Computed values

GaAlTi₃ (#8) | N12 | density of states within about 0.4 eV of the Fermi level: 1.004 states/eV per atom | spin polarisation near the Fermi level: -0.37 % | largest spin moment on one atom: 0.037 μB
GaRhLa (112̄0) (#194), slab thickness = 6.5 Å | r²SCAN+SOC (remark: doubtful: it includes the strain energy of another functional's geometry) | surface energy: 1.30 J/m2
Mg2ScPd2 (P-3m1) | DFT-PBEsol | lowest optical phonon at the zone centre (negative if imaginary): 121.8 cm⁻¹
NbK₃O₂Se₂ (#42) | DFT-PBEsol | mean electronic relative permittivity: 3.223 | long-wavelength refractive index (mean over directions): 1.795
LiNaSiH₆ (#149), Li_Si× defect, 72-atom supercell | mBJ (remark: doubtful) | net spin moment of the cell: 0.456 μB | largest spin moment on one atom: 0.010 μB
A15 AuTa₃ (#223), Ir_Au defect, 1 out of 8 | DFT-PBEsol | substitution energy: -1.62 eV
Pb₂BaF₅I (100) (#129), slab thickness = 6.0 Å | DFT-PBEsol | electron affinity: 3.30 eV
AlPt₉Ta₂ (#123), V_Ta× defect, 24-atom supercell | hybrid DFT (HSE06) | density of states within about 0.4 eV of the Fermi level: 0.364 states/eV per atom
Nb2WS5Se (Cm), neutral W vacancy, 36-atom cell | DFT (r2SCAN) | density of states within about 0.4 eV of the Fermi level: 0.533 states/eV per atom
AlCu₂ (001) (#141), slab thickness = 22.2 Å | DFT (r2SCAN) | density of states within about 0.2 eV of the Fermi level: 0.273 states/eV per atom
IrMg₃Ca₂ (#194) | DFT-PBEsol | density of states within about 0.4 eV of the Fermi level: 0.584 states/eV per atom
GaAlAsSb (P3m1), neutral Ga vacancy, 36-atom cell, from the pure elements | PET-OMat-S (machine-learned potential) | formation energy: 2.67 eV
Pt₂TaMg, (110) slab, thickness ≈ 12 Å, Zn substituted for the outermost Mg | DFT (r2SCAN) | density of states within about 0.2 eV of the Fermi level: 0.558 states/eV per atom
Zn₂RuHf₃, (110) slab, thickness ≈ 9 Å, Os substituted for the outermost Ru | DFT (r2SCAN) | work function: 4.37 eV
Ag2TcI6 (R-3) | HISS | density of states within about 0.4 eV of the Fermi level: 0.680 states/eV per atom
hexagonal Gd₂O₃, Na_Gd defect, 8.33% Na-doped | DFT-PBEsol | lattice constant a: 3.710 Å | lattice constant c: 5.793 Å | mean distance from the doped site to its 7 nearest neighbours: 2.542 Å | change in volume per atom: -0.329 %
NiCo₂W, (100) slab, t_film ≈ 9 Å, surface ∥ parent {110}_tet | optB86b-vdW | density of states within about 0.2 eV of the Fermi level: 1.417 states/eV per atom
PtCu2Al (I-4m2) | hybrid DFT (HSE06) | density of states within about 0.4 eV of the Fermi level: 0.274 states/eV per atom
Zn₄Cu₄Hf (#139), In_Zn defect, 1 out of 12 | DFT (r2SCAN) | lattice constant a: 8.508 Å | lattice constant c: 3.497 Å | mean distance from the doped site to its 12 nearest neighbours: 2.770 Å | change in volume per atom: 2.365 %
BaAu2GaAl (Cmme) | DFT-PBEsol | density of states within about 0.4 eV of the Fermi level: 0.550 states/eV per atom
Hf₃SiC (110) (#63), slab thickness = 13.0 Å | DFT-PBEsol | surface energy: 2.70 J/m2
In₃Pd₂Sr₂ (#12), Cd_In defect (4-fold site), 1 out of 12 | DFT (r2SCAN) | substitution energy: 0.37 eV
V₃N₂ (0001) (#167), slab thickness = 4.7 Å | hybrid DFT (HSE06) | density of states within about 0.2 eV of the Fermi level: 0.322 states/eV per atom
Au₃Mn (#194) | SevenNet-l3i5 (machine-learned potential) (remark: not the ground state) | volume: 17.0 Å³/atom
Li₂CsSb (#59) | DFT-PBEsol | bulk modulus: 17 GPa
Pb₃SnSe₂Te₂ (#44) | DFT (r2SCAN) | mean distance from Sn to its 6 nearest neighbours: 3.161 Å
orthorhombic perovskite RhSmO₃ (001), slab thickness = 5.3 Å | HSE12 | net magnetic moment: 1.00 μB/atom
Ti₅Te₄ (101) (#87), slab thickness = 13.8 Å | r²SCAN+SOC | density of states within about 0.2 eV of the Fermi level: 0.874 states/eV per atom
SnGe₃Si₂N₈ (#12), V_Ge× defect (6-fold site), 28-atom cell, μi = μi(pure element) | BEEF-vdW (remark: doubtful: it includes the strain energy of another functional's geometry) | formation energy: 5.82 eV
TiMnCoGe (F-43m), (110) surface, 4.1 Å film | DFT-PBEsol | surface energy: 2.19 J/m2
Rb₂TeCl₂Br₄ (#87) | DFT (r2SCAN) | formation energy: -1.37 eV/atom
AsP, Ge_As defect in a sheet, 6.25% Ge-doped | hybrid DFT (HSE06) | ionization energy: 5.88 eV